Crystal; Space group; Case; Theory; Result
Hf5 Mo2; I4/mmm, No. 139; lattice parameters set to Ti₅Mo₂ values; hybrid DFT (HSE06); DOS within ~0.2 eV of EF 0.841 states/eV per atom
Fe5 Si1; P6̄2m, No. 189; (0001) biaxial strain, ε = +1%; OFR2; "DOS within ~0.2 eV of EF 1.167 states/eV per atom; spin polarisation near the Fermi level 28.83 %; maximum local spin moment 1.247 Bohr magnetons; strain energy 3.556 meV atom⁻¹; average in-plane stress (tensile positive) 5.346 GPa"
A15 Mo3Pt; Pm-3n; at 10 GPa; mBEEF; DOS within ~0.2 eV of EF 0.947 states/eV per atom
Mo1 Nb2 Ti1; P4/mmm, No. 123; lattice parameters set to Nb₂WMo values; hybrid DFT (HSE06); "DOS within ~0.2 eV of EF 0.971 states/eV per atom; Fermi-surface average of vF 5.234 10⁵ m/s"
Ca2 N5 W2; C2/m, No. 12; lattice parameters set to Sr₂W₂N₅ values; DFT (r2SCAN); DOS within ~0.2 eV of EF 0.211 states/eV per atom
Ca2Ir3As4; P4mm; -1.5% uniaxial strain along [001]; TM; "DOS within ~0.2 eV of EF 0.394 states/eV per atom; strain energy 1.457 meV atom⁻¹; uniaxial stress σ (positive in tension) -1.676 GPa"
Al1 In2 Mn1 O6; R3, No. 146; -; DFT (LDA); "DOS within ~0.2 eV of EF 0.392 states/eV per atom; spin polarisation near the Fermi level 99.98 %; maximum local spin moment 3.552 Bohr magnetons"
O1 Si1 Ti3; Cmcm, No. 63; -; rVV10; DOS within ~0.2 eV of EF 0.447 states/eV per atom